Simulation summary

[r2SCAN+U] MnCoO₂ (I4̄2d): atomic volume = 13 Å³ per atom
[DFT (r2SCAN)] Ga₂BiAsO₆ (R3): atomic volume = 14 Å³ per atom